Computed values

Task: estimate the Boltzmann equation in PET-MAD, on a structure that the potential relaxed and DFT didn't result for AlGeN4P (P21/m) (temperature: 300).
Answer: proportion of lattice thermal conductivity due to interband phonon tunnelling at 300 K (Boltzmann transport, machine-learned interatomic potential) 0.43 %, fractional four-phonon scattering rate Γ_4/Γ_tot of heat-carrying phonons at 300 K from the Boltzmann transport equation (BTE) using an ML interatomic potential 3.7 %, mean free path above which phonons carry half of the heat at 300 K (Boltzmann transport, machine-learned potential) 118.2 nm, lattice contribution to the a-axis thermal conductivity at 300 K (MLFF + BTE) 41.31 W/(m·K), κ_lat along the b axis at 300 K from the phonon Boltzmann equation with a machine-learned potential 81.87 W/(m·K) and lattice thermal conductivity κ_L in the c direction at 300 K from the phonon BTE with a machine learning interatomic potential 28.15 W/(m·K)